Simulation summary

PBE run on Ti3Nb (I4/mmm), (100) surface, 8.0 Å film finished: electron work function = 4.04 eV
PET-MAD-S 1.6 (machine-learned potential) run on HfZrSi2C4 (Cm) finished: formation energy per atom = -0.19 eV atom⁻¹
PBE run on hexagonal Cu₅Sr (P6/mmm), neutral copper vacancy (6-fold site), 36-atom simulation cell, +3% equibiaxial strain parallel to (0001) finished: density of electronic states g(E) within roughly 0.4 eV on either side of the Fermi level = 0.403 states/eV per atom
PET-OMAD-S (machine-learned potential) run on TaNbN2 (P-6m2), Hf substituting for Nb, 1 in 9 finished: ΔE_sub = -0.68 eV
MACE-MPA-0+D3(BJ) (machine-learned potential) run on monoclinic MoW₃S₄Se₄ (Pm) finished: formation energy per atom = -0.78 eV atom⁻¹
PBE run on rock salt ScN, (001) surface plane, 13.5 Å thick film finished: electron work function = 3.56 eV
r2SCAN run on monoclinic Sn₄Ni₃Au (P2/m) finished: calculated band-gap energy = 0.00 eV
PBE run on monoclinic TiZrGeSi₃ (C2) finished: density of electronic states g(E) within roughly 0.2 eV on either side of the Fermi level = 0.348 states/eV per atom
HSE06 run on trigonal ordered Si₀.₅Ge₀.₅ (P3m1), (112̄0) surface plane, 3.9 Å thick hydrogen-passivated film finished: ionization potential = 5.46 eV
PBEsol run on orthorhombic Co₂Fe₃ (Fmmm), (010) surface plane, 6.0 Å thick film finished: maximum local spin moment = 2.783 μ_B
PBE run on hexagonal ReNbSi (P6̄2m) finished: volume = 15.0 A^3/atom
PBE0@PBE run on alpha-quartz GeO2 (P3121), (0001) surface, 7.6 Å film finished: E_vac − E_CBM = 4.67 eV